Ca2GeSn, (010) thin film, film thickness ~9 Å, plane indexed on the ordered lattice, Ba replacing the outermost Ca atoms; HSE06; calculated band-gap energy 0.00 eV